Simulation summary

TiHfSe₄ [P2/m, #10], -1% equibiaxial strain in (100) by r²SCAN+D3(BJ) → cell volume per atom 23.2 A^3/atom
MgHf₅ [P4/mmm, #123] by DFT (r2SCAN) → cell volume per atom 22.5 A^3/atom
PdSe₂F [C222₁, #20] by MACE-MPA-0 (machine-learned potential) → cell volume per atom 20.0 A^3/atom
Ga₅N₂PAs₂ [R3m, #160] by DFT (PBEsol) → cell volume per atom 17.4 A^3/atom
ZnRb₂GeSe₄ [I4̄2m, #121], -2% equibiaxial strain in (100) by BEEF-vdW → cell volume per atom 29.6 A^3/atom
In₃AuNi₄ [P4/mmm, #123] by DFT (PBEsol) → cell volume per atom 14.5 A^3/atom
Zn₂Ni₂LaMg [P3̄m1, #164] by DFT (r2SCAN) → cell volume per atom 17.6 A^3/atom
Ta3Ir2In3 [P-62m] by DFT (r2SCAN) → cell volume per atom 18.2 A^3/atom
Cd₂GeSiP₄ [I4̄, #82] by PET-OMAD-S (machine-learned potential) → cell volume per atom 21.5 A^3/atom
SnLi₂F₆ [P3̄1m, #162] by r²SCAN+D3(BJ)-ATM → cell volume per atom 10.5 A^3/atom
ZrSnS3Se [P3m1] by optB88-vdW → cell volume per atom 24.2 A^3/atom
Sr2Fe3O5 [Cmmm] by r²SCAN+rVV10 → cell volume per atom 13.5 A^3/atom
Hf3TaS6Te2 [C2/m] by r²SCAN+D3(BJ) → cell volume per atom 23.9 A^3/atom
Zn₂SrBa₃P₂Sb₂ [Pm, #6] by r²SCAN+SOC → cell volume per atom 33.2 A^3/atom
BaSrSnO4 [Cmcm] by SevenNet-0 (machine-learned potential) → cell volume per atom 16.3 A^3/atom
infinite-layer CuCaO₂, under uniaxial strain of +0.75% in the [110] direction by rMS-RPBEl → cell volume per atom 12.3 A^3/atom
TaLaAs₂ [R3̄m, #166] by rev-vdW-DF2 → cell volume per atom 22.7 A^3/atom
CaHgAs [P-1] by r²SCAN+rVV10+SOC → cell volume per atom 25.1 A^3/atom
Sc₂SiTe [R3̄m, #166], +2% equibiaxial strain in (101̄0) by HSE03+SOC → cell volume per atom 23.6 A^3/atom
AlMg [P4/mmm, #123] by hybrid DFT (HSE06) → cell volume per atom 19.1 A^3/atom
In₂AuTi [P4/mmm, #123], under uniaxial strain of -3.6% in the [001] direction by HSE12s+SOC → cell volume per atom 18.8 A^3/atom
Sn2TiTe6 [C2/m] by rev-vdW-DF2 → cell volume per atom 31.7 A^3/atom
CuAu₂ [C2/m, #12] by r²SCAN+rVV10 → cell volume per atom 15.3 A^3/atom
GaIn₃NAs₃ [Cm, #8] by DFT (PBEsol) → cell volume per atom 23.1 A^3/atom